Computed values

At the DFT-r2SCAN level, ZnGeHfSnO6 in R3, no. 146 shows an electron effective mass of 0.62 m_e.

At the DFT-PBE level, La at the Hf position (La_Hf) in tetragonal HfO2 (biaxial ε_∥ = +0.75% on (001), doping level 1/8) shows a lattice constant a of 3.616 Å, a lattice constant c of 5.463 Å, a mean distance from the doped site to its 4 nearest neighbours of 2.405 Å and a change in volume per atom of 4.790 %.